Crystal; Space group; Theory; Remark; Formation enthalpy [eV per atom]
CaZn₂H₃O₃F₃; Cm, No. 8; DFT-PBEsol; -; -2.01
SnSi5C6; P3m1; DFT-HSE06; doubtful: it includes the strain energy of another functional's geometry; -0.02